Calculated properties

zinc-blende gallium monophosphide, Cd-on-Ga substitution next to a Cd-on-Ga substitution, charge -1, spin 1/2, about C2v symmetry, nucleus: P with 2 Ga at 2.30 Å and 2 Cd at 2.52 Å, with the most spin / DD-PBE0 on HSE06 geometries (remark: the isotropic part lacks core polarization) / ³¹P isotropic hyperfine interaction a_iso 52.7 MHz / anisotropic part of the ³¹P hyperfine tensor, (A∥ − a_iso)/2 108 MHz